Computed values

Bi2 Cs3 Np1 S6 (C2/m, monoclinic)
functional: r²SCAN+rVV10
m_e* (DOS): 1.0 m₀
effective density of states in the conduction band at 300 K: 2.5e+19 per cm³
gap to the next-higher conduction band in the same spin channel: 0.42 eV
hole DOS effective mass: 17 m₀
N_V (300 K): 1.7e+21 per cm³
splitting between the top valence band and the next same-spin band: 0.12 eV

Cu1 O10 P2 Ti2 (P2_1/c, monoclinic)
functional: r²SCAN+U
distance to the convex hull: 0.0 meV atom⁻¹
mass density: 3.73 g/cc
experiment: density 3.71 g/cm³ (α, powder)

Ag2 Ba8 Ga1 (C2/m, monoclinic)
functional: r2SCAN
average volume per atom: 45.3 A^3/atom

Ir1 Mg1 O6 Sr2 (Fm-3m, cubic)
functional: r2SCAN
maximum sphere-projected spin moment: 1.11 Bohr magnetons

Cu1 F6 Fr1 V1 (Imma, orthorhombic)
functional: r²SCAN+U shifted to the HSE06 gap
index of refraction for a-polarized light (589 nm): 1.69
RI at 589 nm (along b): 1.59
refractive index along the c axis at 589 nm: 1.69

orthorhombic Sr2Ge (Pnma, orthorhombic)
functional: r2SCAN
hydrostatic pressure coefficient of the energy gap: -28.2 meV/GPa
theoretical derivative of the band gap with respect to ln V: 0.84 eV
theoretical hydrostatic deformation potential of the lowest direct gap (dE/d ln V): 0.84 eV
modulus of hydrostatic compression: 29.7 GPa

Cu1 Hf1 Zn1 Zr1 (F-43m, cubic)
functional: r2SCAN
reflectance at a wavelength of 450 nm: 43 %
reflectance at a wavelength of 550 nm: 52 %
reflectance at a wavelength of 633 nm: 52 %
reflectance at a wavelength of 650 nm: 52 %

As1 Se3 Te2 Y6 (C2/m, monoclinic)
functional: r²SCAN+rVV10
hyperbolic window width: 0.00 eV
interband ε_2 averaged over 800–2500 nm: 28

Cs2 S2 (P4_12_12, tetragonal)
functional: r²SCAN+rVV10
average Bader volume of Cs: 39.7 Å3
average Bader volume of S: 35.4 Å3

B4 Cr3 Si1 (Pmmm, orthorhombic)
functional: r2SCAN
rigidity modulus: 173 GPa
Young modulus: 429 GPa
Poisson's ratio ν: 0.24
mass density: 5.65 g/cc
modulus of hydrostatic compression: 272 GPa
universal anisotropy index A^U: 0.22

C8H24AsInSi2 (P-1, triclinic)
functional: r²SCAN+rVV10
average volume per atom: 10.1 A^3/atom

Ba1 Cu3 O12 Pd4 (Im-3, cubic)
functional: r²SCAN+U
oxygen 2p occupation number per atom: 5.0
occupied O 2p band center relative to the Fermi level: -3.29 eV

Cr4 Mn1 Se8 Zn1 (F-43m, cubic)
functional: r2SCAN
N_V (300 K): 1.1e+20 per cm³
splitting between the top valence band and the next same-spin band: 0.00 eV
energy separation between the spin-up and spin-down valence-band maxima: 0.58 eV

I4 Li1 Mn1 Rb1 (I-4, tetragonal)
functional: r²SCAN+U+rVV10
rubidium 4p occupation number per atom: 6.0
mean energy of the filled rubidium 4p states measured from the valence band edge: -9.91 eV
manganese 3d occupation number per atom: 5.3
mean energy of the filled manganese 3d states measured from the valence band edge: -3.78 eV
iodine 5p occupation number per atom: 5.6
mean energy of the filled iodine 5p states measured from the valence band edge: -1.34 eV

Li2PbGeSe4 (I-42m)
functional: r²SCAN shifted to the HSE06 gap + SOC
theoretical absorption onset energy minus bandgap: 0.18 eV
E_onset (direct absorption, α = 10/μm): 2.30 eV
absorption coefficient at 589 nm from direct transitions: 6.5 per μm
maximum theoretical PV efficiency for a 0.5-micrometer-thick absorber (direct absorption only): 23.8 %

Ca1 Cu1 O8 P2 Sr1 (P-1, triclinic)
functional: r²SCAN+U
maximum sphere-projected spin moment: 0.73 Bohr magnetons